Computed values

formula & symmetry & system & functional & result \\
\hline
β1-divanadium hydride & - & +1.5% (001) biaxial strain & GGA-PBE & maximum distance from H to its first-shell neighbors 1.799 Å; strain perpendicular to the (001) plane -1.411 % \\
CdMgHF3 & No. 63 & at a pressure of 12 GPa & GGA-PBEsol & maximum distance from H to its first-shell neighbors 1.706 Å; relative change in volume ΔV/V_0 -11.99 % \\